DFT results

According to r²SCAN+rVV10, Cs<sub>2</sub>CuVSe<sub>4</sub> [Fddd] has a first-neighbor distance r(V–Se) of 2.30 Å, a first-neighbor distance r(Cu–Se) of 2.40 Å and a first-neighbor distance r(Cs–Se) of 3.58 Å. At the r²SCAN+rVV10 level, Cs2HgI4 [P21/m] shows a VB1–VB2 splitting of 0.00 eV. At the HSE06 level, C<sub>19</sub>H<sub>11</sub>Cl<sub>2</sub>MnN<sub>3</sub> [P-1] shows a theoretical minimum vertical gap between the valence and conduction bands of 2.59 eV. At the r2SCAN level, La<sub>2</sub>FeGa<sub>6</sub> [Fm-3m] shows a magnetization M of 0.28 μB per atom. According to r2SCAN, La4CoZn3 [P4/mmm] has a mean Bader charge on lanthanum atoms of 1.12 e, a mean Bader charge on cobalt atoms of -1.23 e and a mean Bader charge on zinc atoms of -1.08 e. According to r²SCAN+U, Li2MnIrO6 [C2] has a highest spin moment in any atom-centred sphere of 2.59 μ_B. According to r2SCAN, Ta<sub>2</sub>Nb<sub>3</sub>C<sub>4</sub> [C2/m] has a first-neighbor distance r(Ta–C) of 2.14 Å and a first-neighbor distance r(Nb–C) of 2.16 Å. At the r2SCAN level, Ca<sub>4</sub>Ag<sub>2</sub>AuZn [R-3m] shows a DOS at the Fermi level of 0.75 per eV per atom.